Simulation summary

With HSE06, we obtain for interstitial Cl in zinc-blende CdTe in F-43m a distance from the Cl atom to its nearest neighbour, Cd (charge +1) of 2.57 Å.